DFT results

initially bare AlN(10-10), after adsorbing 8.6 Cl per nm², reaction 1/2 Cl2(g) → Cl(surface), 0.93 nm² cell by RPBE//r2SCAN+rVV10 (remark: not checked against measurements; a rebuilt layer, which a real surface needn't reach) -> mean energy change of the reaction on going from zero to this coverage -1.46 eV, mean differential reaction energy over the coverage step from 6.5 per nm² to this coverage -0.18 eV
hydroxylated MgO(111) with 13.1 bridging OH per nm², etch step *Mg + *OH + HF(g) + H2O(g) → *Mg-F + H2O(g) + H2O(g) (HF turning OH into H2O, with H2O as the proton's relay), 0.91 nm² surface cell by r2SCAN+rVV10 -> E_coads(with ZPE) − E_coads(without ZPE) for both molecules before reaction 0.17 eV, zero-point energy correction to the reaction energy from separated reactants to separated products 0.02 eV